SevenNet-0 (machine-learned potential) predicts that TaAsO5 (space group P4/nmm) has a Hill shear modulus of 56.30 GPa, an E_Hill of 145.9 GPa, a C11 of 250.6 GPa, a C12 of 70.72 GPa, a C13 of 74.38 GPa and a C33 of 156.4 GPa.
DFT (PBEsol) predicts that ordered CdSe0.5Te0.5 (space group P3m1) has a Hill shear modulus of 14.10 GPa, an E_Hill of 38.38 GPa, a C11 of 65.82 GPa, a C12 of 38.20 GPa and a C13 of 32.34 GPa.
SevenNet-0 (machine-learned potential) gives Ta2Nb4AsP5 (space group Cm) a Hill shear modulus of 67.43 GPa, an E_Hill of 180.2 GPa, a polycrystalline Poisson's ratio ν (Hill average) of 0.337, a polycrystalline P-wave velocity of 5.809 km/s, a transverse elastic wave velocity in the polycrystal of 2.884 km/s and a Debye temperature derived from elastic moduli of 378.9 K.
DFT (PBEsol) predicts that C1 Ga2 Hf4 N1 (space group P-3m1) has a Hill shear modulus of 105.5 GPa, an E_Hill of 259.0 GPa, a C11 of 294.2 GPa, a C12 of 73.10 GPa, a C13 of 107.0 GPa and a C33 of 261.3 GPa.
SevenNet-0 (machine-learned potential) predicts that BaAg2Sn (space group R-3m) has a Hill shear modulus of 13.41 GPa, an E_Hill of 35.81 GPa, a C11 of 66.36 GPa, a C12 of 34.80 GPa, a C13 of 21.41 GPa and a C33 of 47.75 GPa.
MACE-MPA-0 (machine-learned potential) predicts that Ba2 O6 Pd1 Y1 (space group Fm-3m) has a Hill shear modulus of 54.68 GPa, an E_Hill of 141.1 GPa, a C11 of 215.3 GPa, a C12 of 60.07 GPa, a C44 of 43.13 GPa and a polycrystalline Poisson's ratio ν (Hill average) of 0.290.
MACE-MPA-0+D3(BJ) (machine-learned potential) predicts that Ga2 In1 S2 Se1 (space group Cm) has a Hill shear modulus of 13.99 GPa, an E_Hill of 36.27 GPa, a max. Γ phonon freq. (computed cell) of 332.4 cm⁻¹ and a polycrystalline Poisson's ratio ν (Hill average) of 0.296.
DFT (PBEsol) predicts that Al1 In3 P2 Sb2 (space group Cm) has a Hill shear modulus of 27.49 GPa, an E_Hill of 70.90 GPa, a polycrystalline Poisson's ratio ν (Hill average) of 0.289, a Vickers hardness (empirical model) of 4.151 GPa, a polycrystalline P-wave velocity of 4.316 km/s and a transverse elastic wave velocity in the polycrystal of 2.349 km/s.
SevenNet-l3i5+D3(BJ) (machine-learned potential) predicts that ZnV2O6 (zinc metavanadate) (space group Amm2) has a Hill shear modulus of 13.42 GPa, an E_Hill of 37.43 GPa, a polycrystalline Poisson's ratio ν (Hill average) of 0.395, a polycrystalline P-wave velocity of 4.924 km/s, a transverse elastic wave velocity in the polycrystal of 2.055 km/s and a Debye temperature derived from elastic moduli of 278.9 K.
PET-OMat-S (machine-learned potential) predicts that MgNi2Ga (space group P63/mmc) has a Hill shear modulus of 47.72 GPa, an E_Hill of 122.8 GPa, a C11 of 194.8 GPa, a C12 of 92.33 GPa, a C13 of 50.20 GPa and a C33 of 123.9 GPa.
PET-OMAD-S (machine-learned potential) predicts that Zn3BiI3 (space group Pm) has a Hill shear modulus of 9.08 GPa, an E_Hill of 23.08 GPa, a polycrystalline Poisson's ratio ν (Hill average) of 0.271, a polycrystalline P-wave velocity of 2.314 km/s, a transverse elastic wave velocity in the polycrystal of 1.298 km/s and a Debye temperature derived from elastic moduli of 132.0 K.
PET-OMat-S (machine-learned potential) predicts that Ta2Rh (space group I4/mcm) has a Hill shear modulus of 55.47 GPa, an E_Hill of 153.3 GPa, a C11 of 299.9 GPa, a C12 of 208.7 GPa, a C13 of 146.6 GPa and a C33 of 351.4 GPa.